HSE06 on r2SCAN+rVV10 geometries gives Ca:HfO$_{2}$, monoclinic P21/c, with Ca on 3.12% of cation sites, compensating V_O on 1.56% and uncompensated V_O on 1.56% of O sites (relaxed lattice parameters and positions (zero stress), one Hf$_{31}$CaO$_{62}$ SQS, no configurational averaging) (remark: not checked against measurements) a computed band gap (counting any defect levels) of 2.65 eV.
HSE06 (relaxed in HSE06) gives hydrogen interstitial in low-density a-InGaZnO$_{4}$ with a density of 5.53 g cm⁻³ (remark: a learned potential made the glass; not checked against measurements; only 11 of 32 sites gave a value; in r2SCAN it would probably ionise first at some sites; a larger cell would probably lower r2SCAN's barrier at some sites) a σ(E$_{m}$,min) over sites, metal-bound H → OH, q = -1 of 0.33 eV.
harmonic transition-state theory on rev-vdW-DF2 predicts that NH$_{3}$(a) → NH$_{2}$(a) + H(a) on the Rh(111) facet (remark: this method missed its lab check on barriers) has a 200 °C forward rate constant, log10(k/s⁻¹) of -0.7, a 300 °C forward rate constant, log10(k/s⁻¹) of 1.6, a 400 °C forward rate constant, log10(k/s⁻¹) of 3.2, a common logarithm of the rate constant of the back reaction in s⁻¹ per site, at 300 °C and unit coverages of 2.6 and a base-10 logarithm of the reactive sticking coefficient at 300 °C of -4.6.
LAK on r2SCAN geometries gives an O atom (bonded to 3 Ga; 2.96 Å from the defect) at an O vacancy (charge 0; the missing O was bonded to 3 Ga; nearest metals Ga at 1.5 Å, Ga at 1.7 Å, Ga at 2.3 Å, Ga at 3.1 Å and Zn at 3.1 Å) in amorphous In-Ga-Zn-O (In:Ga:Zn = 1:4:1) (remark: such values missed their lab check; a learned potential made the glass) a nuclear quadrupole coupling constant C_Q of ¹⁷O of 4.72 MHz.
RPBE//rev-vdW-DF2 gives CH$_{3}$O adsorbed on Ru/Si-terminated CsCl-type RuSi(110) (remark: the same calculation in rev-vdW-DF2 missed its lab check) a ΔE$_{f}$ (vs. CH$_{4}$(g), H$_{2}$O(g), H$_{2}$(g)) of 1.17 eV.
PBE0-D3(BJ)//ωB97X-D3(BJ) gives the entrance-channel complex of the gas-phase CH$_{3}$CH$_{2}$OH + Si(OCH$_{3}$)(OSiH$_{3}$)$_{3}$ → CH$_{3}$OH + Si(OSiH$_{3}$)$_{3}$(OCH$_{2}$CH$_{3}$) reaction (singlet; second reactant: a molecular model of a methoxy group; surface modeled: silica) (remark: not checked against measurements) a relative enthalpy at 298 K (vs. separated reactants) of -28.8 kJ/mol.
r2SCAN+rVV10 gives the band of the symmetric Ge-H stretch of GeH3 bonded to Ge (2 modes per cell) at the reacting site after the step Ge2H6(g) → GeH3* + GeH3* (at neighbouring atoms of two dimers in one row (bare Ge and bare Ge)) on otherwise H-covered Si(001)-2×1 (2.4 nm² cell) (remark: the product may have lower forms) a mean length of the bonds involved in the stretch of 1.530 Å and an axial component of the bond's Cartesian interatomic force constant of 15.7 eV/Å².
PBEsol ΔSCF on HSE06 geometries predicts that a Si atom (bonded to 3 O at 1.69 to 1.78 Å; 1.5 Å from the defect's centre; 2.1 Å into the amorphous SiO2 from the interface) at an O vacancy (charge -1; spin moment 1 μB; 3.1 Å into the amorphous SiO2 from the interface) in a stack of HfO$_{2}$ on SiO$_{2}$ (both amorphous) (remark: atoms' shifts narrowly missed their lab check; one small model of the interface; the frozen core made Si's shifts 12% too large in test molecules) has a screening part of the defect-induced Si 2p core-level shift (same atom, with vs. without the defect) of -0.74 eV.
ωB97M-V//ωB97X-D3(BJ) gives CuH⁻ formation by electron attachment to gas-phase CuHCl with loss of a neutral chlorine atom (remark: not checked against measurements) a minimum energy thermochemically required for the reaction at 0 K of 2.18 eV.
HSE06 on r2SCAN+rVV10 geometries gives tetragonal (P42/nmc) HfO$_{2}$ doped with 6.25 at.% Ce (cation basis) (coherent with the (001) plane of the polar phase at -2% biaxial strain, in its own most stable orientation, one SQS supercell (Hf$_{30}$Ce$_{2}$O$_{64}$)) (remark: not checked against measurements) a computed band gap (counting any defect levels) of 4.17 eV.
r2SCAN+rVV10 predicts that EtCOOH adsorbed on dried amorphous SiO2, with strained, exposed Si and 1.4 free OH per nm² (coverage 0.69 per nm², intact) (remark: one small patch, and a learned potential made the glass; the surface is metastable, as it has a lower form; at best metastable, as a reacted form is lower in r2SCAN+rVV10) has an adsorbate net charge from Bader analysis of -0.04 e and an adsorption-induced vacuum level shift of -0.83 eV.
ωB97X-D3(BJ) gives gaseous MoFCl5⁻ (doublet, anion of: pentachlorofluoromolybdenum) a maximum Cl–Mo–F valence angle of 180 degrees.
PBEsol gives $\mathrm{Re_{Al}}$ in L12 Al$_{3}$Sc (remark: not checked against measurements) a P$_{min}$, lowest principal value of the elastic dipole tensor P$_{ij}$ (P > 0 for expansion) of -1.6 eV, a median of the three elastic dipole tensor eigenvalues (positive when the crystal tends to expand) of -1.6 eV and a highest principal component of the elastic dipole tensor, P$_{max}$ (positive for expansion of the host) of 0.8 eV.
PBE0-D3(BJ) gives the gas-phase reaction TaF5(NMe3) → TaF5 + NMe3 (remark: not checked against measurements) a bond-breaking enthalpy at 298 K of 125.4 kJ/mol and a ΔrS(298 K, 1 bar) of 156 J/(mol K).
PBE0-D3(BJ)/SMD//B3LYP-D4 with no outer waters gives the aqueous conversion of [Fe(C6H4O2)(OH)(H2O)3] (distorted octahedral, sextet, ligand bound by 2 phenolic O) to [Fe(C6H4O2)(OH)(H2O)2] (trigonal bipyramidal, sextet, ligand bound by 2 phenolic O) (balanced by liquid water; ligand, in any protonation state: catecholate) (remark: not checked against measurements) a ΔG⦵ at 25 °C of -5.0 kJ/mol.
r2SCAN+rVV10 predicts that wurtzite AlN with La on 8.33% of the cation sites, with the dopants confined to every second basal plane (stress-free, Al44La4N48 cell) (remark: this method missed its lab check) has an in-plane optical dielectric constant (perpendicular to c) of 4.69 and a high-frequency dielectric constant parallel to the c axis of 4.77.